DFT results

HfCuGe2 (P4/nmm), (100) surface, 5.6 Å film by r²SCAN → mean distance to the nearest neighbour 2.566 Å, distance between the film's outermost nuclei 3.821 Å, shortest distance between two atoms 2.404 Å
Sc2RuPd (P4/mmm, No. 123), (110)-oriented surface, d_slab = 4.6 Å by r²SCAN → mean distance to the nearest neighbour 2.624 Å, distance between the film's outermost nuclei 2.320 Å, shortest distance between two atoms 2.592 Å
ZnInGeAs3 (Cm, No. 8), (010)-oriented surface, d_slab = 6.1 Å by r²SCAN → mean distance to the nearest neighbour 2.450 Å, distance between the film's outermost nuclei 4.672 Å, shortest distance between two atoms 2.356 Å
PtPd6Au2 (C2/m), (001) surface, 15.8 Å film by r²SCAN → mean distance to the nearest neighbour 2.747 Å, distance between the film's outermost nuclei 14.78 Å, shortest distance between two atoms 2.710 Å
Zr3Au (P4/mmm, No. 123), (110)-oriented surface, d_slab = 9.0 Å by r²SCAN → mean distance to the nearest neighbour 2.942 Å, distance between the film's outermost nuclei 6.773 Å, shortest distance between two atoms 2.897 Å
CdTe (Pnma), (110) surface, 7.9 Å film by HSE → mean distance to the nearest neighbour 2.778 Å, distance between the film's outermost nuclei 7.291 Å, shortest distance between two atoms 2.733 Å
Sc5GeTe4 (I4/m, No. 87), (100)-oriented surface, d_slab = 18.2 Å by r²SCAN → mean distance to the nearest neighbour 2.759 Å, distance between the film's outermost nuclei 17.98 Å, shortest distance between two atoms 2.622 Å
Sm3SbO3 (C2/m, No. 12), (100)-oriented surface, d_slab = 11.9 Å by GGA-PBEsol → mean distance to the nearest neighbour 2.392 Å, distance between the film's outermost nuclei 10.20 Å, shortest distance between two atoms 2.211 Å
Gd2CoAl4Ge2 (I4/mmm, No. 139), (100)-oriented surface, d_slab = 8.2 Å by GGA-PBEsol → mean distance to the nearest neighbour 2.583 Å, distance between the film's outermost nuclei 6.284 Å, shortest distance between two atoms 2.340 Å
PtSn2 (P21/c, No. 14), (100)-oriented surface, d_slab = 12.1 Å by r²SCAN → mean distance to the nearest neighbour 2.632 Å, distance between the film's outermost nuclei 9.860 Å, shortest distance between two atoms 2.601 Å
Co4InS8 (F-43m, No. 216), (001)-oriented surface, d_slab = 4.8 Å by GGA-PBEsol → mean distance to the nearest neighbour 2.189 Å, distance between the film's outermost nuclei 2.764 Å, shortest distance between two atoms 2.130 Å
CaZn2AlSi (Imm2, No. 44), (010)-oriented surface, d_slab = 12.3 Å by r²SCAN → mean distance to the nearest neighbour 2.601 Å, distance between the film's outermost nuclei 10.51 Å, shortest distance between two atoms 2.404 Å